First-principles data

monoclinic hafnium dioxide, complex of an oxygen vacancy and a silicon dopant on a hafnium site (VO–SiHf), charge +1, spin 1/2, on the O site with 3 Hf at a mean 2.08 Å, about C1 symmetry, nucleus: O with 4 Hf at 2.16 to 2.29 Å, 5.89 Å from the atom with the most spin | r2SCAN on HSE06 geometries (remark: this charge is never the stable one; in a test radical the isotropic part was over 25% off the all-electron value) | isotropic ¹⁷O hyperfine coupling a -20.7 MHz | axial ¹⁷O hyperfine coupling b (A∥ = a + 2b) -1.57 MHz
α-quartz SiO2 (P3221), C on O's site next to P on Si's site, charge +1, spin 1, about C1 symmetry, nucleus: O with 1 P at 1.53 Å and 1 Si at 1.66 Å, 2.64 Å from the atom with the most spin | DD-PBE0 on HSE06 geometries | isotropic ¹⁷O hyperfine coupling a -8.54 MHz | axial ¹⁷O hyperfine coupling b (A∥ = a + 2b) -2.33 MHz | quadrupole coupling eQVzz/h of ¹⁷O -7.23 MHz | net spin on the atom (in its Voronoi cell) 0.032 electrons
wurtzite zinc monoxide (#186), complex of a zinc vacancy and a silicon dopant on a zinc site (VZn–SiZn), charge +1, spin 1/2, about C1 symmetry, nucleus: O with 4 Zn at 1.97 to 1.98 Å, 3.01 Å from the atom with the most spin | r2SCAN on HSE06 geometries (remark: in a test radical the isotropic part was over 25% off the all-electron value) | isotropic ¹⁷O hyperfine coupling a -3.85 MHz | axial ¹⁷O hyperfine coupling b (A∥ = a + 2b) -6.60 MHz
α-aluminium oxide, oxygen self-interstitial (O_i), charge +2, spin 1, about C1 symmetry, nucleus: O with 1 O at 1.33 Å and 1 Al at 1.87 Å, part of the defect and with the most spin | r2SCAN on HSE06 geometries (remark: a lower, rearranged state exists; the ground state is unsure; in a test radical the isotropic part was over 25% off the all-electron value) | isotropic ¹⁷O hyperfine coupling a -66.0 MHz | axial ¹⁷O hyperfine coupling b (A∥ = a + 2b) -30.0 MHz
monoclinic ZrO2 (P21/c), Cl on O's site, charge 0, spin 1/2, on the O site with 3 Zr at a mean 2.09 Å, about C1 symmetry, nucleus: O with 4 Zr at 2.10 to 2.30 Å, 2.1 Å from the atom with the most spin | hybrid DFT (HSE06) | isotropic ¹⁷O hyperfine coupling a 1.59 MHz | axial ¹⁷O hyperfine coupling b (A∥ = a + 2b) -6.72 MHz | quadrupole coupling eQVzz/h of ¹⁷O -0.44 MHz | field-gradient asymmetry η 0.34 | net spin on the atom (in its Voronoi cell) 0.071 electrons | net p spin on the atom (in its PAW sphere) 0.015 electrons